Q: What does r2SCAN+D3(BJ)-ATM give for a neutral Ti-on-Al antisite defect (Ti_Al) (next to 3 Al, 2 Mo and 7 Ti) in Al3MoTi4 in Cm (32-atom supercell, elemental reference states)?
A: The ΔEf is 0.76 eV.

Task: estimate the MACE-MPA-0 (machine-learned potential) result for a neutral C-site vacancy (V_C) (next to 3 Mo and 3 W) in ordered W0.75Mo0.25C in P-6m2 (32-atom supercell, elemental reference states).
Answer: ΔEf 1.48 eV

Q: What does rVV10 give for neutral F in an interstitial position (F_i) in La2H2Cl3I in P3m1 (32-atom supercell, elemental reference states)?
A: The ΔEf is -1.78 eV.

Task: estimate the rVV10 result for a neutral Ge-site vacancy (V_Ge) (next to 3 As and 1 Ge) in Ge3As2P in C2/m (36-atom supercell, elemental reference states) (remark: doubtful: the cell, or its vacuum, may be too small for this result).
Answer: ΔEf 2.21 eV

Q: What does SCAN give for a neutral Ir-on-In antisite defect (Ir_In) in InIrO4 in I41md (24-atom supercell, elemental reference states) (remark: doubtful: it includes the strain energy of another functional's geometry)?
A: The ΔEf is 1.50 eV.

Q: What does LAK give for a neutral Sn-site vacancy (V_Sn) in ordered Sn0.125Ge0.125Si0.75 in Pmm2 (32-atom supercell, elemental reference states) (remark: doubtful: it includes the strain energy of another functional's geometry)?
A: The ΔEf is 2.53 eV.

Q: What does r2SCAN meta-GGA give for a neutral Sc-site vacancy (V_Sc) (site 1 of 4) in ordered Sc0.625Al0.375N in P4mm (32-atom supercell, elemental reference states)?
A: The ΔEf is 9.82 eV.

Task: estimate the vdW-DF3-opt1 result for a neutral Al interstitial (Al_i) in Al3Pd5 in P63/mcm (supercell size: 32 atoms, chemical potential limit: Al-rich) (remark: doubtful: it includes the strain energy of another functional's geometry).
Answer: ΔEf -1.21 eV

Q: What does HSE06 hybrid DFT give for a neutral Co-on-Ni antisite in MoCoNi2 in I4/mmm (36-atom cell, from the pure elements) (remark: doubtful: it includes the strain energy of another functional's geometry)?
A: The ΔEf is 0.98 eV.

Task: estimate the HSE06 hybrid DFT result for a neutral W-on-Mo antisite defect (W_Mo) (site 1 of 2) in Mo2WTaN4 in C2 (24-atom supercell, elemental reference states) (remark: doubtful: it includes the strain energy of another functional's geometry).
Answer: ΔEf 0.46 eV

Q: What does DFT (PBEsol) give for a neutral Yb vacancy in YbRu2P2 in I4/mmm (25-atom cell, from the pure elements)?
A: The ΔEf is 3.52 eV.

Task: estimate the BEEF-vdW result for a neutral Zn-site vacancy (V_Zn) (next to 1 Ti, 6 Zn and 7 Zr) in Zn6TiZr5 in Cmmm (36-atom supercell, elemental reference states) (remark: doubtful: it includes the strain energy of another functional's geometry).
Answer: ΔEf 1.66 eV

Task: estimate the DFT (PBEsol) result for a neutral Sn-site vacancy (V_Sn) in Sn2Zn3O7 in Cmc21 (48-atom supercell, elemental reference states).
Answer: ΔEf 10.18 eV

Task: estimate the MACE-MPA-0 (machine-learned potential) result for neutral O in an interstitial position (O_i) in HfAu in P4/nmm (32-atom supercell, elemental reference states).
Answer: ΔEf -4.40 eV

Q: What does rVV10 give for a neutral Sn-site vacancy (V_Sn) in Sn2Ge3SiN8 in Imm2 (28-atom supercell, elemental reference states) (remark: doubtful: it includes the strain energy of another functional's geometry)?
A: The ΔEf is 5.53 eV.

Task: estimate the DFT-LDA result for a neutral N-site vacancy (V_N) (next to 3 Al and 1 Ga) in Al6GaYN8 in P-42m (32-atom supercell, elemental reference states) (remark: doubtful: it includes the strain energy of another functional's geometry).
Answer: ΔEf 5.91 eV

Q: What does HSE06 hybrid DFT give for a neutral Cu-site vacancy (V_Cu) in CuNa2As in Cmcm (32-atom supercell, elemental reference states) (remark: doubtful: it includes the strain energy of another functional's geometry)?
A: The ΔEf is 1.35 eV.

Q: What does DFT (PBEsol) give for a neutral W-site vacancy (V_W) (site 3 of 3) in W3Ti2Hf3C4 in P3m1 (48-atom supercell, elemental reference states)?
A: The ΔEf is 2.26 eV.

Task: estimate the GAM result for a neutral Y-site vacancy (V_Y) in TlYSeTe in R3m (28-atom supercell, elemental reference states) (remark: doubtful: it includes the strain energy of another functional's geometry).
Answer: ΔEf 4.66 eV

Q: What does DFT (PBEsol) give for a neutral S vacancy (site 1 of 2) in BaHf4S8 in R-3m (26-atom cell, from the pure elements)?
A: The ΔEf is 4.16 eV.

Task: estimate the AM05 result for a neutral H interstitial in NiAuIn4 in P4/mmm (24-atom cell, from the pure elements) (remark: doubtful: it includes the strain energy of another functional's geometry).
Answer: ΔEf 0.09 eV

Task: estimate the DFT (PBEsol) result for a neutral Ga-site vacancy (V_Ga) (site 1 of 5) in Ga7Ca2Ge in P-4m2 (30-atom supercell, elemental reference states) (remark: doubtful).
Answer: ΔEf 0.51 eV

Q: What does r2SCAN meta-GGA give for a neutral Mo-site vacancy (V_Mo) in MoTa2HfC4 in I-4m2 (32-atom supercell, elemental reference states)?
A: The ΔEf is 2.77 eV.

Q: What does DFT (PBEsol) give for a neutral Cu-on-Rh antisite in YRh3Cu2 in P6/mmm (36-atom cell, from the pure elements)?
A: The ΔEf is -0.17 eV.

Q: What does r2SCAN meta-GGA give for a neutral C-on-Ga antisite defect (C_Ga) (next to 6 Ga and 6 Mo) in Ga2Mo3VC2 in P3m1 (32-atom supercell, elemental reference states)?
A: The ΔEf is 3.34 eV.

Q: What does AM05 give for a neutral Sc-on-V antisite in ScZnVO4 in Imma (28-atom cell, from the pure elements) (remark: doubtful: it includes the strain energy of another functional's geometry)?
A: The ΔEf is -3.07 eV.

Q: What does DFT (PBEsol) give for a neutral Ge-site vacancy (V_Ge) in a sheet of NbGeTe4 (36-atom supercell, elemental reference states)?
A: The ΔEf is 0.68 eV.

Q: What does MACE-MPA-0+D3(BJ) (machine-learned potential) give for a neutral In-site vacancy (V_In) (site 3 of 3) in Ga5In3TeSe7 in P3m1 (48-atom supercell, elemental reference states)?
A: The ΔEf is 1.91 eV.

Q: What does r2SCAN+SOC give for a neutral Hf-on-Zr antisite defect (Hf_Zr) (site 2 of 3) in ordered Hf0.25Zr0.75 in Pmm2 (supercell size: 32 atoms, chemical potential limit: Zr-rich) (remark: doubtful: it includes the strain energy of another functional's geometry)?
A: The ΔEf is -0.01 eV.

Task: estimate the optB88-vdW result for a neutral Se-on-Pb antisite defect (Se_Pb) (next to 5 Se and 1 Te) in Sn2Pb6Se3Te5 in Amm2 (32-atom supercell, elemental reference states) (remark: doubtful: it includes the strain energy of another functional's geometry).
Answer: ΔEf 2.52 eV

Task: estimate the r2SCAN meta-GGA result for a neutral Ta-site vacancy (V_Ta) (site 2 of 2) in Nb4Ta2C3 in Cm (27-atom supercell, elemental reference states).
Answer: ΔEf 5.11 eV

Q: What does HSE06 hybrid DFT give for a neutral Zr vacancy (12-fold site) in Zr3B4 in Immm (35-atom cell, B-rich) (remark: doubtful: it includes the strain energy of another functional's geometry)?
A: The ΔEf is 4.91 eV.